Calculated properties

Formula, Symmetry, Theory, Average volume per atom [A^3/atom]
Ag₂ZnPbSe₄, #82, PET-OMAD-S (machine-learned potential), 26.4